Computed values

A Cd substitutional on In in Sc3InO2 (space group Pmmn) (1 in every 4 substituted) was studied in optB86b-vdW (remark: doubtful: it includes the strain energy of another functional's geometry), where its substitution energy equals 0.35 eV.
Within r²SCAN, a Cd substitutional on Zn (site 1 of 2) in CrZn6 (space group I4/mmm) (1 in every 24 substituted) is found to have a substitution energy of 0.38 eV.
Sc substituting for Nb in Nb3In (space group Pm-3n) (1 in 24) was studied in r²SCAN+rVV10, where its substitution energy equals -0.34 eV.
Within optB88-vdW, Y substituting for Ta in TaB2 (space group P-3m1) (1 in 18) (remark: doubtful: it includes the strain energy of another functional's geometry) is found to have a substitution energy of -0.42 eV.
A Se substitutional on Si (site 3 of 3) in 6H-carborundum (space group P6_3mc) (1 in every 24 substituted) was studied in GGA-PBEsol, where its substitution energy equals 5.68 eV.
Within GGA-PBEsol, As substituting for Al in TaCo2Al (space group Fm-3m) (1 in 8) is found to have a substitution energy of 1.54 eV.
Within optPBE-vdW, a S substitutional on P (next to 1 Ga and 3 In) in In5Ga2P2As5 (space group Cm) (1 in every 6 substituted) (remark: doubtful: it includes the strain energy of another functional's geometry) is found to have a substitution energy of -0.34 eV.
A S substitutional on As in CuAsTe3 (space group P2_1) (1 in every 8 substituted) was studied in r²SCAN+SOC (remark: doubtful: it includes the strain energy of another functional's geometry), where its substitution energy equals 0.22 eV.
A Br substitutional on S (site 1 of 3) in HfPt2S3Se3 (space group P3m1) (1 in every 12 substituted) was studied in r²SCAN+D3(BJ), where its substitution energy equals 1.01 eV.
An O substitutional on N (site 2 of 2) in Ga7N2P3As2 (space group P1) (1 in every 4 substituted) was studied in r²SCAN+D3(BJ)-ATM, where its substitution energy equals -1.73 eV.
Al substituting for Ni in Ta5Ni4P4 (space group P-1) (1 in 8) was studied in PET-OMat-S (machine-learned potential), where its substitution energy equals 0.96 eV.
Within PET-OMat-S (machine-learned potential), Li substituting for Ag in LaYAgZn (space group F-43m) (1 in 8) is found to have a substitution energy of 0.68 eV.